{"formula": "Sb2 Zn1", "sg": "P2_1/c, #14", "case": "temperature: 600, bands: hse06, carriers: electrons, doping: 19", "xc": "perturbation theory (r²SCAN)", "electronic permittivity, as AMSET was given it": 14.0}
{"formula": "Cr2 N3 Zn1", "sg": "Immm, #71", "xc": "r2SCAN", "formation energy [eV/atom]": -0.42}
{"formula": "Ca1 Pd6 Sb6 Sr2 Ti3", "sg": "P-3m1, #164", "xc": "r2SCAN", "remark": "the magnetic order is undecided", "largest atomic moment [μB]": 0.91, "magnetisation [T]": 0.10, "size of the spin polarisation at Fermi level [%]": 15, "lead of parallel spins over the best other order [meV per magnetic atom]": 0.0}
{"formula": "Al2 Ca1 O8 Si2", "sg": "P-3c1, #165", "xc": "r2SCAN", "magnetic moment [μB/atom]": 0.00}
{"formula": "Be11 S12 Zn2", "sg": "C2, #5", "xc": "r2SCAN", "shear modulus [GPa]": 50, "Young's modulus [GPa]": 124}
{"formula": "P1 Ti1", "sg": "P6_3/mmc, #194", "expt.": "formation enthalpy = -283 kJ/mol (hexagonal, 298 K)", "xc": "PBEsol", "formation energy [eV/atom]": -1.28}
{"formula": "F1 O15 Sn8", "sg": "Pmm2, #25", "case": "no spin", "xc": "r2SCAN", "volume [Å³/atom]": 12.5}
{"formula": "Hg1 S2", "sg": "C2/c, #15", "xc": "r2SCAN", "magnetic moment [μB/atom]": 0.00}